Computed values

a La6AlSb2(10-10) slab [No. 189] (22.0 Å thick layer) was studied in optB88-vdW, where its work function equals 2.89 eV.